compound  case  theory  remark  result
clean Cu(111)  surface Cu atom (bonded to H and 9 Cu, and to Ge of the adsorbate; 0.1 Å above the adsorbate-free surface's top heavy atom; one of 2 alike) beside the adsorbed product of the step GeH4 → GeH3* + H*, coverage 1.14 per nm²  r2SCAN ΔSCF on r2SCAN+rVV10 geometries  its lab check passed, but had no case like this; the product may have lower forms  EB(Cu 2p3/2) (EF = 0, calibrated to one experimental line) 932.83 eV; Cu 2p3/2 chemical shift referenced to the substrate's own Cu 2p3/2 line 0.02 eV; Cu 2p3/2 XPS shift due to initial-state effects, measured from the substrate's own peak 0.00 eV; relaxation contribution to the Cu 2p3/2 chemical shift with respect to the substrate peak 0.02 eV
surface-hydroxylated m-HfO2(-111) (2.3 OH_t and 2.3 OH_br per nm²)  Cu atom (in C5H12CuSi; bonded to 2 C, and to 2 O of the surface) of the adsorbed product of the step O-H* + Cu(hfac)(vtms) → O-Cu(vtms)* + Hhfac (vtms = vinyltrimethylsilane), coverage 0.76 per nm²  r2SCAN ΔSCF on r2SCAN+rVV10 geometries  its lab check passed, but had no case like this; its calibration, in a metal, may not carry over; the product may have lower forms; less sure for a transition metal in a compound  EB(Cu 2p3/2) (adsorbate-free surface E_vac = 0, calibrated to one experimental line) 938.49 eV
clean (111) surface of Cu2O  surface Cu atom (bonded to O; 0.9 Å below the adsorbate-free surface's top heavy atom; one of 4 alike) beside reacted GaMe3 (split into C2H6Ga (on O) and CH3O (with O from the slab, with no bond to the surface)), coverage 0.81 per nm²  HSE06 ΔSCF on r2SCAN+rVV10 geometries  its lab check passed, but had no case like this; another termination may be more stable; the surface is metastable, as it has a lower form; includes a rearrangement of the slab; its calibration, in a metal, may not carry over; other products may be lower; less sure for a transition metal in a compound  EB(Cu 2p3/2) (adsorbate-free surface E_vac = 0, calibrated to one experimental line) 937.49 eV